Simulation summary

r2SCAN gives an excess Na atom in non-crystalline GeS2 (charge +1, mean over cells' lowest sites) (remark: this method missed its lab check; a learned potential made the glass; the guest binds to a flaw of the glass in some cells) a d_min(Na–X), X = any neighbouring atom of 2.75 Å.
r2SCAN predicts that an O atom (bonded to 3 Ga; 3.36 Å from the defect) at an O vacancy with one H 2.9 Å away (charge -1; as H on metal; the missing O was bonded to 3 Ga; the metals nearest to the vacant site are Ga at 1.6 Å, Ga at 1.6 Å, Ga at 2.1 Å, Ga at 3.4 Å and Ga at 3.4 Å) in amorphous gallium zinc oxide with an atomic Ga:Zn ratio of 5:1 (remark: such values missed their lab check; a learned potential made the glass; metals trap two of the electrons) has a C_Q(¹⁷O) of 4.90 MHz and an EFG asymmetry parameter η of 0.12.
TASK on r²SCAN geometries predicts that substitutionally Zr-doped MgZnO2 (Pmc21, 12.5% of Mg sites, 2.6×10²¹ cm⁻³) (ordered alloy, periodic array of neutral dopants, at the undoped r2SCAN lattice, site symmetry m, no spin-orbit coupling) (remark: not checked against measurements; the host is distorted throughout the cell; another form is close in energy, and other methods may prefer it) has a calculated Ē_IB − E_VBM of the lowest in-gap impurity band of 0.13 eV, a calculated impurity band bottom of the lowest in-gap band, above the VBM of 0.06 eV, a calculated top of the lowest impurity band in the gap above the valence band edge of 0.19 eV, an occupancy of the lowest-energy impurity band lying in the gap of 100 %, a share on Zr of the lowest impurity band in the gap of 0.0 % and a Zr-neighbor share of the lowest in-gap impurity band of 3 %.
LAK on r²SCAN geometries gives an O atom (bonded to 3 In and 1 Zn; 2.23 Å from the defect) at an O vacancy holding two H (charge +2; as one H on metal and a hydroxyl; the missing O was bonded to 2 In and 1 Zn; nearest metals In at 1.8 Å, Zn at 2.5 Å, Zn at 2.7 Å, In at 2.8 Å and Zn at 3.2 Å) in amorphous In-Ga-Zn oxide (In:Ga:Zn = 2:1:2) (remark: such values missed their lab check; a learned potential made the glass; the structure isn't a minimum in HSE06; includes a lasting rearrangement of the glass) a C_Q(¹⁷O) of 2.32 MHz.
r2SCAN predicts that an O atom (bonded to 2 In and 2 Zn; 3.32 Å from the defect) at an O vacancy (charge +2; the missing O was bonded to 4 In; nearest metals In at 1.7 Å, In at 2.5 Å, In at 2.7 Å, In at 2.7 Å and Zn at 3.5 Å) in amorphous In-Zn oxide (In:Zn = 1:1) (remark: such values missed their lab check; a learned potential made the glass; the structure isn't a minimum in HSE06) has a C_Q(¹⁷O) of -3.95 MHz and an EFG asymmetry parameter η of 0.41.
HSE06-D3(BJ) on r²SCAN+rVV10 geometries predicts that a bilayer of GaSe-type GaInS2 (S-In-Ga-S from the bottom) on SnSe2 in AbC BccB stacking (sites lettered from the bottom, anions in capitals, strained to a common lattice) (remark: not checked against measurements; sensitive to the layer spacing, which this method didn't relax) has an energy relative to AbC AbbA stacking of 4.91 meV per unit cell.
PBEsol ΔSCF on r²SCAN+rVV10 geometries gives a surface Al atom (bonded to 3 O, and to N of the adsorbate; 0.4 Å above the adsorbate-free surface's top heavy atom; Al-O 1.72 to 1.73 Å, Al-adsorbate N 1.99 Å) beside intact adsorbed Ta(NMe2)5 on Al2O3(0001) (α phase, clean surface) (coverage 0.73 per nm²) (remark: its lab check passed, but had no case like this; partly dissociated, with a bond stretched by over 18%; at best metastable, as a reacted form is lower) an Al 2p3/2 chemical shift referenced to the substrate's own Al 2p3/2 line of -0.56 eV.
DLPNO-CCSD(T)/CBS//B3LYP-D4 plus ωB97M-V/SMD solvation predicts that Si(OH)3-OH + OH⁻ in water (Si-O bond cleavage) (4 further explicit waters, etchant at 1 mol/L, associative path) (remark: this method missed its lab check) has a ΔG‡ at 25 °C (maximum rise in G from the reactants or any prior minimum) of 50.8 kJ mol⁻¹ and a log10 of the reaction rate per bond in 1/s from the Eyring equation at 25 °C with 1 M etchant of 3.9.
PBE0-D3(BJ)//ωB97X-D3(BJ) gives the gas-phase dissociative electron attachment e⁻ + SnCl3(hfac) → SnCl3⁻ + hfac (hfac: hexafluoroacetylacetonato) (remark: not checked against measurements) a reaction threshold energy from thermochemistry at 0 K of -1.07 eV.
rev-vdW-DF2 on r²SCAN+rVV10 geometries gives one Ar atom in Ga2O3 glass (at one cell's lowest site, centred 2.26 Å from the nearest atom of the undisturbed glass, closest contact Ar to O 2.68 Å) (remark: not checked against measurements; a learned potential made the glass; bonds of the glass change) an E(host + dissolved gas) − E(host) − E(free gas) of 1.14 eV.
LDA predicts that a bilayer of HfSSe (S-Hf-Se from the bottom) sliding from AbC AbC to AbC BcA stacking (sites lettered from the bottom, anions in capitals) (remark: not checked against measurements) has an in-plane lattice constant held at the single-layer value of 3.618 Å, a change in the potential step ΔV = V(vacuum above) − V(vacuum below) of -64.1 mV, a 2D ferroelectric polarization (half the magnitude of the out-of-plane dipole change per area on switching) of 0.284 pC/m, an interlayer sliding barrier out of the AbC AbC stacking of 39.72 meV per unit cell, a ΔEb/A for sliding out of AbC AbC stacking of 3.503 meV/Å^2 and a barrier for layer sliding away from the AbC BcA registry of 1.20 meV per unit cell.
DD-r²SCAN gives a complex of a substitutional bismuth impurity and nitrogen in an interstitial position in diamond cubic silicon [Fd-3m] (net spin 1 μB at charge +1 and 0 μB at charge 0) (remark: such values missed their lab check) a ΔE_rel at q = +1, initial geometry q = 0 of 0.29 eV, a Huang–Rhys factor S for relaxation in charge state +1 from the geometry of charge state 0 of 29, an accepting-mode phonon energy ħΩ for charge state +1, along the +1/0 configuration coordinate of 10 meV, a ΔE_rel at q = 0, initial geometry q = +1 of 0.39 eV, a Huang–Rhys factor S for relaxation in charge state 0 from the geometry of charge state +1 of 19 and an accepting-mode phonon energy ħΩ for charge state 0, along the +1/0 configuration coordinate of 20 meV.